Calculated properties

PdCuAl4 (P4/mmm, No. 123) | LDA | electronic density of states near the Fermi level (within about 0.2 eV) 0.338 states/eV per atom
GeSb2SeTe3, two-dimensional crystal, +1.5% in-plane biaxial strain | PBEsol (remark: doubtful) | VBM depth below vacuum 5.13 eV